aqueous conversion of [Ga(C7H6N2)(OH)(H2O)4]²⁺ (octahedral, singlet, ligand bound by 1 ring N, protonated at ring N) to [Ga(C7H6N2)(OH)(H2O)3]²⁺ (trigonal bipyramidal, singlet, ligand bound by 1 ring N, protonated at ring N), balanced by liquid water; ligand, in any protonation state: benzimidazole / r2SCAN-D4/SMD//B3LYP-D4 with no outer waters (remark: not checked against measurements) / ΔG° at 25 °C 13.4 kJ/mol
the reaction (CH3)2NNH2* → CH3N(CH2)NH2* + H* on Mo(110) precovered with 10.7 F per nm², 1.12 nm² cell / rev-vdW-DF2 (remark: this method missed its lab check on clean surfaces' barriers; the layer has a lower arrangement that the search missed; the barrier may be too high, as the path starts above the reactants' lowest state; the layer rearranges into a higher form than its reference, and a lower one may exist; any barrier to entering the layer is left out) / E_TS relative to the gas-phase reactant -1.26 eV
amorphous SiO2 surface with OH at an areal density of 4.1 nm⁻², C atom (in a molecule with no bond to the surface; bonded to 3 H and Si; one of 6 alike) of intact adsorbed SiMe3(NHSiMe3), coverage = 0.69/nm2 / r2SCAN ΔSCF on r2SCAN+rVV10 geometries (remark: not checked against measurements; one small patch, and a learned potential made the glass; the surface is metastable, as it has a lower form) / core-level C 1s binding-energy shift (relative to C bonded to 3 H and Si in gaseous SiMe3(NHSiMe3)) -0.23 eV / initial-state part of the C 1s shift (relative to C bonded to 3 H and Si in gaseous SiMe3(NHSiMe3)) 0.32 eV
initially bare anatase TiO2(001), after replacing 1.6 O per nm² by S, 1.28 nm² cell / r2SCAN+rVV10 (remark: from a provisional projection; the starting surface has a lower form) / S-Ti ICOHP (avg.), added S attached to 2 Ti -3.87 eV / mean ICOBI per S–Ti bond, added S with 2 Ti neighbors 0.93
4H-silicon carbide (space group P63mc, No. 186), defect pair of a silicon-on-carbon antisite defect and a vanadium-for-silicon substitution, 4H polytype, charge 0, spin 1/2, on the quasi-cubic site of C and the quasi-cubic site of Si, about C1 symmetry, nucleus: C with 3 Si at 1.86 to 1.90 Å and 1 V at 1.90 Å, 1.9 Å from the atom with the most spin / HSE06 / A_iso(¹³C) -18.3 MHz / dipolar ¹³C hyperfine coupling constant T (A∥ = a_iso + 2T) -2.03 MHz / Voronoi spin population of the atom -0.041 electrons / N_s↑ − N_s↓ in the atom's PAW sphere -0.003 electrons / p-orbital spin population in the atom's PAW sphere -0.030 electrons
Ti2CN (space group I41/amd, No. 141), antimony diffusion via vacancies, ordered-alloy cell, substitutional defect at Ti as a complex with a Ti monovacancy / PBEsol on r2SCAN geometries (remark: not checked against measurements) / solute–vacancy binding energy (positive = attractive) 0.44 eV
HF2⁻ attack on the Ge-Ge bond of Ge(OGeH3)3-GeH3 in aqueous solution (cluster model of native-oxide-covered germanium), associative attack at 1 molar etchant, with 3 more water molecules included explicitly / r2SCAN-D4/SMD//B3LYP-D4 (remark: this method missed its lab check; rough, as its top isn't a saddle; ωB97M-V's barriers for Ge and SiGe are far above those from measured etch rates) / Δ‡G at 25 °C (greatest increase from the reactants or any preceding local minimum) 139.3 kJ/mol / per-bond log10 TST rate (rate in s⁻¹) for 1 M etchant at T = 25 °C -11.6
dissociation of adsorbed Hf(NH3)I3 into adsorbed Hf(NH3)I2 and I on the Hf/N-terminated HfN(100) surface / optB88-vdW//rev-vdW-DF2 (remark: the same calculation in rev-vdW-DF2 missed its lab check) / E_TS − E_IS, with the adsorbed reactant as initial state 0.17 eV
amorphous InGaO_x (In/Ga = 2/1), Ga atom (bonded to 5 O; 3.74 Å from the defect) at interstitial H (charge +1; as a hydroxyl; nearest metals In at 2.5 Å, In at 2.5 Å, In at 2.8 Å, In at 3.0 Å and In at 3.1 Å) / r²SCAN (remark: not checked against measurements; a learned potential made the glass; without the cell's charged background, about 0.2 eV higher per unit of positive charge; with the core hole its sign may differ) / initial-state Ga 1s binding energy relative to the average for gallium in the defect-free film 0.38 eV / Ga 1s binding energy shift in the initial-state approximation, relative to the same atom without the defect 0.10 eV
aqueous conversion of [Ta(C2H4O2)(OH)4]⁻ (distorted octahedral, singlet, ligand bound by 2 alcohol O) to [TaO(C2H5O2)(OH)3(H2O)]⁻ (octahedral, singlet, ligand bound by 1 alcohol O, protonated at alcohol O), balanced by liquid water; ligand, in any protonation state: ethylene glycol / r2SCAN-D4/SMD//B3LYP-D4 with no outer waters (remark: not checked against measurements) / ΔG° at 25 °C 22.0 kJ/mol
reconstructed hydroxylated tetragonal SrTiO3(001) with SrO termination, μ2-OH bridging two Sr plus lattice OH, after substitution of 0.8 OH/nm² by Br, 1.21 nm² supercell / r2SCAN+rVV10 (remark: from a provisional projection) / initial mean ICOHP of intact Sr–O backbonds, surface Sr later bonded to 1 added Br -0.72 eV / avg. ICOHP (Sr–O back bonds, intact), after modification, surface Sr bound to 1 added Br -0.74 eV
HCO adsorbed at Ru(0001) with 1.9 nm⁻² of pre-adsorbed chd, 1.59 nm² cell, chd: 1,3-cyclohexadiene / rev-vdW-DF2 (remark: an adsorbed state may be short-lived) / net charge of the adsorbed species by Bader analysis -0.52 e / ΔWF on adsorption 0.00 eV / largest harmonic frequency of the adsorbed species 2780 1/cm
silicon (Si), S(Si)–S(Si) complex, total spin moment of 1 μB in the +1 charge state and 0 μB in the 0 charge state / DD-r2SCAN (remark: depends on the cell's size; such values missed their lab check) / full width at half maximum of the emission band at 0 K for electron capture at charge +1 0.04 eV / emission bandwidth at 0 K for hole capture by a center of charge 0 0.05 eV
an O vacancy near the interface of amorphous SiO2 on β-Ga2O3(-201), 3.8 Å into the β-Ga2O3 from interface 2, at a site bonded to 3 Ga / HSE06 (remark: one site in one model; this method missed its lab check) / effective correlation energy U for defect charge q = +1 -0.75 eV
C on Ga's site with added H near the interface of Al2O3 on GaN(0001), interface 1 (Al2O3 on Ga-polar GaN(0001)), 5.9 Å into the GaN / HSE06 (remark: one site in one model; the passivant doesn't stay bonded at the defect; not checked against measurements) / reaction energy ΔE of passivation by atom exchange with H2 molecules, for a Fermi level in the middle of the GaN band gap (ΔE < 0 if exothermic) -0.77 eV
amorphous In-Zn oxide (In:Zn = 2:1), O atom (bonded to 2 In and 1 Zn; 3.04 Å from the defect) at an O vacancy holding two H (charge +2; as one H on metal and a hydroxyl; the missing O was bonded to 2 In and 2 Zn; nearest metals Zn at 2.2 Å, In at 2.2 Å, Zn at 2.3 Å, In at 2.6 Å and In at 2.9 Å) / HSE06 on r2SCAN geometries (remark: such values missed their lab check; a learned potential made the glass; includes a lasting rearrangement of the glass) / C_Q (e²qQ/h) of ¹⁷O 5.65 MHz
the transition state of the gas-phase silylation MoOCl3 + Si2Cl6 → MoO(SiCl3)Cl2 + SiCl4, doublet path / ωB97X-D3(BJ) / α minus β electron population on the first reactant's atoms 0.97
a regular Hf-O bond near the interface of HfO2 on Si(001), 1.7 Å into the amorphous HfO2 from interface 1, the upper (001) face of Si against HfO2, total charge 0, reaction: among the atoms of Hf-O + HF, a step that breaks Si-O, O-Hf, O-H and Hf-F and forms Si-F, O-H and O-Hf / RPBE + transition-state theory with a kT/h prefactor (remark: one path at one site in one model; a more direct path may be much lower; an end point may not be fully relaxed; not checked against measurements) / log10 of the zero-point-energy-corrected forward reaction frequency in Hz (s⁻¹) at 125 °C -15.3 / log10 of the zero-point-energy-corrected forward reaction frequency in Hz (s⁻¹) at 400 °C -3.6 / log10 of the backward rate constant in s⁻¹, including ZPE correction, at 125 °C 2.6 / log10 of the backward rate constant in s⁻¹, including ZPE correction, at 400 °C 7.1
wurtzite AlN (space group P63mc), Ge on Al's site next to Si on Al's site, charge +1, spin 1/2, about Cs symmetry, nucleus: Ge with 4 N at 1.93 to 2.24 Å, part of the defect and with the most spin / HSE06 (remark: this charge is never the stable one; the isotropic part lacks core polarization) / ⁷³Ge Fermi contact hyperfine interaction -719 MHz / b(⁷³Ge) (hyperfine tensor with A∥ = a + 2b) -9.03 MHz
Mn on W's site beside O on Se's site in free-standing monolayer 2H-WSe2 / r2SCAN+rVV10 (remark: not checked against measurements) / formation energy when neutral (from α-Mn, O2 gas, bcc W and solid Se) -0.43 eV
amorphous Si3N4 substrate covered with NH2 at 4.3 per nm² and NH at 4.3 per nm², etch step (*N)2SiF2 + HF(g) + HF(g) → (*N)SiF3 + *NH + HF(g) (HF breaking the Si-N back bond, with a second HF as the proton's relay; once the site has reacted with 1 HF), central Si with r(Si–F) = 1.59, 1.60 Å and r(Si–N) = 1.71, 1.73 Å before reaction, scissile bond 1.71 Å, A_cell = 1.16 nm² / HSE06-D3(BJ)//r2SCAN+rVV10 (remark: its edge-sharing tetrahedra may be unusually reactive; one patch of a glass that a learned potential made; one site of one small amorphous model; the surface is metastable, as it has a lower form) / theoretical E_g (thin slab with surface states, after the step, any gaseous product desorbed) 4.61 eV / highest occupied orbital energy ε_HOMO of the slab relative to E_vac (post-step, any volatile product removed) -5.73 eV / bottom of the slab's unoccupied states relative to vacuum at the end of the step, with any evolved gas removed -1.12 eV
amorphous multicomponent oxide with In, Ga and Zn cations in a mole ratio of 10:1:1, In atom (bonded to 6 O; 3.33 Å from the defect) at an O vacancy with one H 2.5 Å away (charge -1; as H on metal; the missing O was bonded to 3 In and 1 Ga; the metals nearest to the vacant site are Ga at 1.6 Å, In at 2.1 Å, In at 2.2 Å, In at 2.4 Å and In at 3.6 Å) / LAK on r2SCAN geometries (remark: such values missed their lab check, which had only other elements; a learned potential made the glass; the structure isn't a minimum in HSE06; metals trap two of the electrons, and in HSE06 such forms are almost never as stable as charge +1) / indium-115 quadrupolar coupling C_Q -378 MHz
a single Pt adatom at a B step (with a triangular microfacet) of Al(111) / transition-state theory on PBEsol with r2SCAN+rVV10's prefactor (remark: the same calculation in r2SCAN+rVV10 missed its lab check on barriers; the adatom is metastable, as it's lower once it enters or rearranges the surface) / hopping rate per path for step descent at 25 °C 64 s⁻¹ / hopping rate per path for step descent at 100 °C 8400 s⁻¹ / hopping rate per path for step descent at 250 °C 2.2e+06 s⁻¹ / hopping rate per path for step descent at 400 °C 4.7e+07 s⁻¹
amorphous In-Ga oxide (In:Ga = 3:1), In atom (bonded to 7 O; to 6 O without the defect; 3.78 Å from the defect) at interstitial H (charge -1; as a hydroxyl; nearest metals Ga at 2.4 Å, In at 2.4 Å, In at 2.5 Å, In at 2.7 Å and In at 3.5 Å) / r²SCAN (remark: not checked against measurements; a learned potential made the glass; metals trap two of the electrons, and in HSE06 such forms are almost never as stable as charge +1; includes a lasting rearrangement of the glass; without the cell's charged background, about 0.2 eV higher per unit of positive charge; with the core hole its sign may differ) / initial-state In 1s binding energy relative to the average for indium in the defect-free film 0.07 eV / In 1s binding energy shift in the initial-state approximation, relative to the same atom without the defect -0.30 eV
monoclinic ZrO2 (space group P21/c), Al on Zr's site next to Cl on O's site, charge -1, spin 1/2, on the O site with 3 Zr at a mean 2.09 Å, about C1 symmetry, nucleus: Zr with 7 O at 2.05 to 2.31 Å, 5.65 Å from the atom with the most spin / PBEsol on HSE06 geometries (remark: hardly checked against measurements for such a metal; much of the isotropic part may be the PAW potential's error; the isotropic part is numerically unsure by about 3 MHz; the orbital term is left out, and may be large; the isotropic part lacks core polarization) / isotropic component of the ⁹¹Zr hyperfine tensor -6.91 MHz
Al vacancy in the interfacial region of pseudomorphic Al0.25Ga0.75N on GaN(0001), Al0.25Ga0.75N side of interface 2, which is the N-polar (000-1) face of GaN, 6.1 Å in, 4 N nearest neighbours / TASK (remark: one site in one model; one charge is only metastable; a broken-symmetry spin state; the same calculation in HSE06 missed its lab check) / (+1/0) charge transition level above the VBM of GaN -0.03 eV
gas-phase reaction NbCl5(PH3) → NbCl5 + PH3 / a collision-limit estimate on r2SCAN-D4//PBE0-D3(BJ) (remark: not checked against measurements) / maximum possible log10 k∞ at 200 °C, k∞ in s⁻¹ 11.4 / maximum possible log10 k∞ at 300 °C, k∞ in s⁻¹ 12.4
the gas-phase dissociative electron attachment e⁻ + MgCp(tBu) → Mg(tBu) + Cp⁻ / B2GP-PLYP-D3(BJ)//ωB97X-D3(BJ) (remark: not checked against measurements) / thermodynamic energy threshold E_thr at 0 K 1.73 eV
amorphous phase of Na2Si2O5, one N2 molecule / r2SCAN on r2SCAN+rVV10 geometries (remark: not checked against measurements; a learned potential made the glass; in some cells a lower path may be missing, or what the saddle joins is unconfirmed, or the barrier is only a lower bound for its path, or one of the path's saddles is unconfirmed, so the barrier may be too low) / median activation energy of permeability for 5 model cells (peak of the lowest-barrier path across the glass, gas-phase reference) 1.68 eV / median of E_TS − E_min for diffusion over 5 cells (TS: highest point of the easiest path through the glass, min: lowest-energy site) 1.48 eV
gold (Au) (space group Fm-3m, No. 225), yttrium diffusion via vacancies, substitutional on the Au site, paired with V_Au / r²SCAN / QTAIM charge of Y in the ground-state configuration 1.84 e / magnetic moment of the yttrium atom in the minimum-energy configuration 0 μB / relaxation volume in the lowest-energy state 1.7 Å3 / shortest Y–Au interatomic distance in the most stable configuration 2.95 Å
interstitial H in amorphous In-Sn-Zn oxide (In:Sn:Zn = 4:1:1), 150-atom sample no. 3 / DD-PBE0 + transition-state theory with r2SCAN prefactors (remark: a learned potential made the glass; the activation energy is too high, to judge by measurements on In-Ga-Zn oxides) / activation energy for defect diffusion (charge +1, 100–400 °C) 1.23 eV / log10 of the diffusion pre-exponential factor D_0 in cm²/s, charge state +1, 100 to 400 °C -0.8
the reactant complex of the gas-phase protolysis Pt(CH3O)(CH3)(cod) + CH3OH → Pt(CH3O)2(cod) + CH4, singlet; cod: 1,5-cyclooctadiene / r2SCAN-D4//ωB97X-D3(BJ) (remark: not checked against measurements) / H − H(separated reactants) at 298 K -40.7 kJ/mol